First-principles data

Compound  Symmetry  Case  Functional  Result
Ge3O4  Pbam  (100) surface, ending in GeO over O  r2SCAN  outward displacement of the outermost O atoms relative to the slab centre -0.02 Å; outward displacement of the outermost Ge atoms relative to the slab centre -0.52 Å
FeW2B2  P4/mbm, #127  (201) surface, terminated by B over W  r2SCAN  outward displacement of the outermost B atoms relative to the slab centre -0.04 Å